DFT results

With optB88-vdW//rev-vdW-DF2, we obtain for Al(Me-amd)Cl2 adsorbed on Al/Sc-terminated Al3Sc(111) (Me-amd: N,N'-dimethylacetamidinate) (remark: the same calculation in rev-vdW-DF2 missed its lab check on binding energies; a pose with a barely broken bond is lower; some starts fell apart, so it may be short-lived) a harmonic Gibbs free energy of adsorption at 10 Pa and 200 °C of -0.08 eV, a harmonic Gibbs free energy of adsorption at 10 Pa and 300 °C of 0.23 eV and a harmonic Gibbs free energy of adsorption at 10 Pa and 400 °C of 0.53 eV. With RPBE//rev-vdW-DF2, we obtain for HF on Si-terminated TaSi2(10-12) (remark: the same calculation in rev-vdW-DF2 missed its lab check on binding energies) a harmonic Gibbs free energy of adsorption at 10 Pa and 200 °C of 0.85 eV, a harmonic Gibbs free energy of adsorption at 10 Pa and 300 °C of 1.03 eV and a harmonic Gibbs free energy of adsorption at 10 Pa and 400 °C of 1.21 eV. With r2SCAN+rVV10//rev-vdW-DF2, we obtain for O2 adsorbed on the (110) facet of tetragonal-phase MoSi2 terminated by molybdenum and silicon (remark: the same calculation in rev-vdW-DF2 missed its lab check on binding energies; some starts fell apart, so it may be short-lived) a harmonic Gibbs free energy of adsorption at 10 Pa and 200 °C of -1.47 eV, a harmonic Gibbs free energy of adsorption at 10 Pa and 300 °C of -1.22 eV and a harmonic Gibbs free energy of adsorption at 10 Pa and 400 °C of -0.97 eV. With rev-vdW-DF2, we obtain for HCOOH* on Co(0001) (remark: this method missed its lab check on binding energies) a harmonic Gibbs free energy of adsorption at 10 Pa and 200 °C of 0.54 eV, a harmonic Gibbs free energy of adsorption at 10 Pa and 300 °C of 0.78 eV and a harmonic Gibbs free energy of adsorption at 10 Pa and 400 °C of 1.02 eV. With RPBE//rev-vdW-DF2, we obtain for CH2NH adsorbed on Mo(111) (remark: the same calculation in rev-vdW-DF2 missed its lab check on binding energies) a harmonic Gibbs free energy of adsorption at 10 Pa and 200 °C of -0.31 eV, a harmonic Gibbs free energy of adsorption at 10 Pa and 300 °C of -0.05 eV and a harmonic Gibbs free energy of adsorption at 10 Pa and 400 °C of 0.21 eV. Calculations on HF on Si-terminated Mo3Si(110) with optB88-vdW//rev-vdW-DF2 (remark: the same calculation in rev-vdW-DF2 missed its lab check on binding energies) yield a harmonic Gibbs free energy of adsorption at 10 Pa and 200 °C of 0.69 eV, a harmonic Gibbs free energy of adsorption at 10 Pa and 300 °C of 0.88 eV and a harmonic Gibbs free energy of adsorption at 10 Pa and 400 °C of 1.07 eV. Calculations on AlCpCl2 adsorbed on Al-terminated θ-CuAl2(001) with optB88-vdW//rev-vdW-DF2 (remark: the same calculation in rev-vdW-DF2 missed its lab check on binding energies) yield a harmonic Gibbs free energy of adsorption at 10 Pa and 200 °C of -0.62 eV, a harmonic Gibbs free energy of adsorption at 10 Pa and 300 °C of -0.37 eV and a harmonic Gibbs free energy of adsorption at 10 Pa and 400 °C of -0.11 eV. With rev-vdW-DF2, we obtain for PF3 on the Co/Si-terminated (100) surface of CoSi (remark: this method missed its lab check on binding energies) a harmonic Gibbs free energy of adsorption at 10 Pa and 200 °C of -0.57 eV, a harmonic Gibbs free energy of adsorption at 10 Pa and 300 °C of -0.32 eV and a harmonic Gibbs free energy of adsorption at 10 Pa and 400 °C of -0.08 eV.